Computed values

With RPBE on r²SCAN geometries, we obtain for the recoil ejection of SiH from the surface of 2×1-reconstructed Si$_{0.5}$Ge$_{0.5}$(100) with one H on each dimer atom, modified by adding O at 3.3 per nm² (outward normal recoil of the whole SiH group, 1 Si-Ge and 2 Si-O bonds to the surface, Si 1.36 Å below the highest atom, 1.22 nm² cell at 0 K) (remark: not checked against measurements) a single-point removal energy of neutral SiH with no geometry optimization of 9.42 eV.

With HSE06 at r²SCAN's lattice, we obtain for the $\mathrm{V_{Al}}$–$\mathrm{Si_{Al}}$ center in corundum (Al$_2$O$_3$) (charge 0, C3 symmetry, atom: the defect's Si, with 6 O as neighbours) a largest wavenumber from the one-atom partial Hessian (rest of the lattice frozen) of 540 cm⁻¹.

Calculations on Hf(NH$_2$)Br$_4$(a) → HfBr$_4$(a) + NH$_2$(a), HfN(100), Hf/N termination with rev-vdW-DF2 yield a Hf-N bond length in the transition state (breaking bond) of 2.96 Å, a rigid-slab imaginary frequency at the first-order saddle point, given as a positive number of 181 cm⁻¹, a net Bader charge of the adsorbate at the transition state of -1.30 e and a ZPE difference between transition state and initial state of -0.01 eV.

With PW6B95-D3(BJ)//ωB97X-D3(BJ), we obtain for the gas-phase ligand exchange Sc(N(CH3)2)3 + AlCl3 → Sc(N(CH3)2)2Cl + Al(N(CH3)2)Cl2 (remark: not checked against measurements) a 298 K reaction enthalpy of -78.7 kJ mol⁻¹.

With RPBE//rev-vdW-DF2, we obtain for Pt(CH3)3Cp adsorbed on Si-terminated PtSi(011) (axes b < a < c) precovered with 5.7 I per nm² (cell cross-section 1.58 nm^2) (remark: the same calculation in rev-vdW-DF2 missed its lab check on clean surfaces) a formation energy (against Pt(CH3)3Cp(g)) of 0.25 eV.

With LAK on r²SCAN geometries, we obtain for the 6 Zn atoms in a-In–Ga–Zn–O with cation ratio In:Ga:Zn = 10:1:1 (melt-quench model no. 7, without defects) (remark: such values missed their lab check; a learned potential made the glass) an absolute zinc-67 quadrupolar coupling C_Q averaged over all zinc atoms of 27.9 MHz.

With r²SCAN+rVV10, we obtain for a shorted capacitor of wurtzite Al0.75Y0.25N (0001) between N-ended ZrN(111) electrodes (8 cation planes thick, ordered alloy with zigzag chains of the rarer cation, rock-salt ZrN strained to fit the film, single domain, planes counted from the interface that the polarization points away from) (remark: not checked against measurements; an electrode reconstructed; an interface reacted) an avg. cation Bader charge, cation plane no. 1 of 2.32 e, an avg. cation Bader charge, cation plane no. 2 of 2.29 e, an avg. cation Bader charge, cation plane no. 3 of 2.28 e, an avg. cation Bader charge, cation plane no. 4 of 2.28 e, an avg. cation Bader charge, cation plane no. 5 of 2.28 e and an avg. cation Bader charge, cation plane no. 6 of 2.28 e.

With PBEsol on HSE06 geometries, we obtain for Si on Hf's site next to Ti on Hf's site in HfSiO4 (I41/amd) (charge +1, spin 1/2, about C1 symmetry, nucleus: Ti with 7 O at 1.88 to 2.17 Å, part of the defect, 5.41 Å from the atom with the most spin) (remark: transition-metal guests' couplings missed their lab check) a ⁴⁷Ti isotropic hyperfine coupling constant of -0.02 MHz and a dipolar hyperfine constant T for ⁴⁷Ti (A∥ = a$_{iso}$ + 2T) of -0.02 MHz.

With r²SCAN+rVV10 with HSE06 band edges, we obtain for Mo on Mg's site in MgZnSe2 (P-4m2) (an ordered alloy, in the growth that favours it most, with chemical potentials relative to the elements of 0 eV for Mo and -1.81 eV for Mg) (remark: an unsure finite-size correction; not checked against measurements) a formation energy at the VBM for charge state +4 of 0.59 eV and a formation energy at the VBM for charge state +3 of 0.03 eV.

With PBEsol ΔSCF on HSE06 geometries, we obtain for an O atom (bonded to 2 Al at 1.82 to 1.90 Å and 2 Ga at 2.17 to 2.20 Å; 5.0 Å from the defect's centre; 1.2 Å into the amorphous Al2O3 from the interface) at interstitial H (charge +1; 0.5 Å into the amorphous Al2O3 from the interface) in a stack of a-Al$_2$O$_3$ on (-201)-oriented β-Ga$_2$O$_3$ (remark: atoms' shifts narrowly missed their lab check; one small model of the interface; the glass has partly ordered; includes this model's interface dipole) a ΔE$_B$(O 1s) relative to the mean line in defect-free β-Ga$_2$O$_3$ of 0.52 eV, an initial-state part of the O 1s shift (relative to the mean line inside the β-Ga2O3 without the defect) of 0.16 eV and a final-state (screening) part of the O 1s shift (relative to the mean line inside the β-Ga2O3 without the defect) of 0.36 eV.

Calculations on an N atom (bonded to 2 C and P; one of 3 alike) of intact adsorbed P(NMe2)3 on adsorbate-free Cu(111) (1.14 nm⁻² coverage) with RPBE ΔSCF on r²SCAN+rVV10 geometries (remark: its lab check passed, but had no case like this; the hole is probably overscreened in this small cell) yield a BE(N 1s) relative to the Fermi edge with single-line experimental calibration of 399.40 eV.

Calculations on a $\mathrm{Cu_{Ge}}$ center in argutite (GeO$_2$) (charge 0, spin 3/2, about Cs symmetry, nucleus: Cu with 6 O at 1.90 to 1.98 Å, part of the defect and with the most spin) with HSE (remark: transition-metal guests' couplings missed their lab check; the orbital term is left out, and may be large) yield an axial hyperfine parameter b of copper-63 (A∥ = a$_{iso}$ + 2b) of -10.2 MHz.

Calculations on the band of the O-H stretch of hydrogen-bonded OH bonded to Hf and Si (one mode per cell) at the reacting site before the step O-HfCl3* + glycol → O-HfCl2(OCH2CH2OH)* + HCl (earlier: HfCl4 binds at O-H and loses Cl as HCl) on Q³ α-cristobalite SiO$_2$(101) surface (4.9 SiOH nm⁻²) (supercell cross-section 1.6 nm²) with GGA-PBEsol (remark: such values missed their lab check in r2SCAN+rVV10) yield a harmonic vibrational frequency of 3267 cm⁻¹.

Calculations on an O atom (bonded to 2 In and 1 Zn; 3.12 Å from the defect) at an O vacancy holding one H (charge +1; as H on metal; the missing O was bonded to 3 In and 1 Zn; nearest metals In at 2.2 Å, In at 2.3 Å, Zn at 2.5 Å, In at 2.6 Å and Ga at 3.3 Å) in a-In–Ga–Zn–O with cation ratio In:Ga:Zn = 4:1:1 with HSE06 on r²SCAN geometries (remark: such values missed their lab check; a learned potential made the glass) yield a ¹⁷O QCC (C_Q) of 5.65 MHz.

Calculations on a freestanding (100) thin film (t = 0.74 nm) of Ni$_2$Si (Pnma) (18 atomic planes, both surfaces truncated at the Ni plane 0.63 Å above the next Ni plane, current in the [010] direction at 300 K) with r²SCAN (remark: not checked against measurements) yield a ballistic conductance per unit width for a Fermi level shift of -0.2 eV of 8.19 G₀/nm, a ballistic conductance per unit width for a Fermi level shift of -0.1 eV of 7.05 G₀/nm, a ballistic conductance per unit width for a Fermi level shift of +0.1 eV of 6.07 G₀/nm and a ballistic conductance per unit width for a Fermi level shift of +0.2 eV of 5.10 G₀/nm.

With optB88-vdW//rev-vdW-DF2, we obtain for the reaction Ru(dmpd)2* + O* → Ru(CH3C(CH)CHC(CH2)CH3)(dmpd)* + OH* on Ru(0001) precovered with 7.5 O per nm² (1.59 nm² cell, dmpd: 2,4-dimethylpentadienyl) (remark: the same calculation in rev-vdW-DF2 missed its lab check on clean surfaces' barriers; the clean surface's cell may differ in width) a change in apparent activation energy relative to the clean surface, both measured from the gas phase of 0.63 eV.

Calculations on a Ga atom (bonded to 4 O; to 5 O without the defect; 2.38 Å from the defect) at an O vacancy (charge 0; the missing O was bonded to 1 In, 1 Ga and 2 Zn; nearest metals Zn at 1.6 Å, Zn at 1.7 Å, In at 2.2 Å, Ga at 2.4 Å and Zn at 2.8 Å) in a-In–Ga–Zn–O with cation ratio In:Ga:Zn = 1:3:6 with LAK on r²SCAN geometries (remark: such values missed their lab check; a learned potential made the glass) yield a C_Q (e²qQ/h) of ⁷¹Ga of 33.1 MHz.

With r²SCAN ΔSCF, we obtain for the $\mathrm{S_{Ge}}$–$\mathrm{Al_{Ge}}$ center in Ge (at the measured lattice, charge +1, atom: Ge with 3 Ge at 2.43 to 2.46 Å and 1 Al at 2.45 Å, 2.5 Å from the defect) (remark: such values missed their lab check; one k-point can split like atoms by about 0.3 eV) a Ge 2p core-level shift (CLS) referenced to the ideal bulk crystal of -0.18 eV, an initial-state contribution to the Ge 2p core-level shift relative to the perfect crystal of -0.17 eV and a final-state contribution to the Ge 2p core-level shift relative to the perfect crystal of -0.01 eV.

With r²SCAN + T-matrix, we obtain for Mg on In's site in zinc-blende InP (F-43m) (charge -1) (remark: not checked against measurements; the defect's scattering is probably a little low; a charged defect's resonance can depend on the cell's size; the change in the bonds probably reaches beyond the atoms calculated) a ν$_{res}$, lowest resonant scattering frequency of phonons, sharp or broad, from phase shifts of 3.0 THz.

Calculations on Ca on Si's site in 4H-SiC (P63mc) (4H polytype, charge 0, spin 1, on the quasi-cubic site of Si, about Cs symmetry, nucleus: C with 3 Si at 1.81 to 1.82 Å and 1 Ca at 2.23 Å, 3.72 Å from the atom with the most spin) with HSE yield a principal ¹³C hyperfine coupling constant of smallest magnitude of -0.48 MHz, a principal ¹³C hyperfine coupling constant of intermediate magnitude of -0.67 MHz, a largest-magnitude principal value of the ¹³C hyperfine tensor of 22.9 MHz and a part of the ¹³C hyperfine constant a$_{iso}$ due to core-electron spin polarization of -8.98 MHz.

Calculations on MoSe$_2$ (2H polytype, P63/mmc) containing 6.7×10²⁰ O atoms per cm³ on 2.08% of its Se lattice sites (ordered uncharged dopants in a bulk layered crystal, r2SCAN+rVV10-optimized lattice of the undoped material, spin-orbit effects ignored) with LAK on r²SCAN+rVV10 geometries (remark: not checked against measurements) yield a CB group velocity divided by that of the pristine host, corrected for supercell folding and taken at the level one electron per impurity atom would reach of 0.92, a spectral weight retained by the unfolded CB at the energy that one electron per dopant would fill it to of 87 %, an oxygen admixture in the conduction band at the level reached if each dopant gave one electron of 0.6 % and a projected weight of the undoped conduction band on the atom to be replaced, at the level one electron per dopant would reach of 0.5 %.

With r²SCAN on HSE06 geometries, we obtain for the $\mathrm{V_{B}}$–$\mathrm{C_{N}}$ center in h-BN (P6$_3$/mmc) (at the measured lattice, charge -1, spin 1/2, about C1 symmetry, nucleus: N with 3 B at 1.42 to 1.63 Å, part of the defect, 2.82 Å from the atom with the most spin) (remark: a lower, rearranged state exists) a ¹⁴N nuclear quadrupole coupling constant of -2.71 MHz and a Voronoi atomic spin population ρ of 0.004 electrons.

With HSE, we obtain for Os on Ti's site in tetragonal SrTiO3 (I4/mcm) (charge 0, spin 1, about C1 symmetry, nucleus: Os with 6 O at 1.93 to 2.00 Å, part of the defect and with the most spin) (remark: transition-metal guests' couplings missed their lab check; much of the isotropic part may be the PAW potential's error; the PAW potential made test molecules' isotropic parts too large; some of the distortion may be the host's own; the orbital term is left out, and may be large; the isotropic part lacks core polarization; in a test radical the isotropic part was over 25% off the all-electron value) a ¹⁸⁹Os A-tensor principal component of least magnitude of -254 MHz, an osmium-189 hyperfine tensor eigenvalue with the second-largest absolute value of -371 MHz and a principal ¹⁸⁹Os hyperfine coupling constant of largest magnitude of -371 MHz.

Calculations on Sc(MeCp)3 adsorbed on Al/Sc-terminated Al3Sc(111) precovered with 2.5 CH3CH(CH2)CH3 per nm² (cell cross-section 2.03 nm^2) with r²SCAN+rVV10//rev-vdW-DF2 (remark: the same calculation in rev-vdW-DF2 missed its lab check on clean surfaces) yield an energy of adsorption (negative = exothermic) of -1.60 eV and an adsorption energy penalty vs. the clean surface (positive = weaker binding) of 0.04 eV.